First-principles data

- Na2CeBr6 (P-31c): r2SCAN+rVV10 energy above the convex hull 1 meV per atom, cohesive energy of the solid 3.50 eV atom⁻¹, mass per unit volume 3.87 g/cm3
- CuMg3O4 (Cmmm): r²SCAN mass per unit volume 4.44 g/cm3
- NaBiO2 (C2/c): r²SCAN B/G 1.93, longitudinal elastic wave velocity (vl) 3.38 km s⁻¹, speed of sound (transverse waves) 1.87 km s⁻¹, Debye sound velocity vD 2.08 km s⁻¹, Debye temperature 249 K, κph,min 0.64 W/m-K
- tetragonal scheelite BiVO4 (I4_1/a): r²SCAN rigidity modulus 46.9 GPa, Young's modulus E 127 GPa, negative ratio of transverse to axial strain 0.35, mass per unit volume 7.06 g/cm3, bulk modulus under hydrostatic loading 138 GPa, universal anisotropy index A^U 0.71; vs observed: BiVO4 (C2/c): bulk modulus 150 GPa; BiVO4 (pucherite, Pbcn): density 6.57 g/cm³
- Tl4IBr3 (Cmmm): r2SCAN+rVV10 energy above the convex hull 36 meV per atom, cohesive energy of the solid 2.78 eV atom⁻¹, mass per unit volume 6.56 g/cm3, E_form (SOC) -0.777 eV atom⁻¹
- LaTa2Ir2 (I4/mmm), 193Ir Mössbauer spectrum: r²SCAN δ(Ir) relative to metallic Ir 2.67 mm/s
- Zr6CoPt2 (Amm2): r²SCAN mean Bader charge on zirconium atoms 1.11 e, mean Bader charge on cobalt atoms -2.04 e, mean Bader charge on platinum atoms -2.30 e
- Zr3CBi (Cmcm): r²SCAN calculated band gap 0.00 eV
- NbGa (Cmcm): r²SCAN bulk elastic modulus 168 GPa
- Mg3Pd2CuIn3 (P-62m): r²SCAN optical absorption per unit volume of a small spherical particle in water between 400 and 700 nm 16 μm²/μm³, optical absorption per unit volume of a small spherical particle in water between 700 and 1350 nm 2.9 μm²/μm³
- BaY2Mo4O16 (C2/c): r²SCAN electron effective mass for density of states calculations 8.8 mₑ, effective density of states in the conduction band at 300 K 6.5e+20 per cm³, energy distance from the lowest conduction band to the next 0.00 eV, hole mass 7.0 mₑ, valence-band density-of-states effective mass 7.5 mₑ, effective density of states at the valence band edge at 300 K 5.1e+20 per cm³
- Ni4O(PO4)2 (P2_1/c): HSE06 largest unsigned sphere-projected magnetic moment among nickel sites 1.73 μB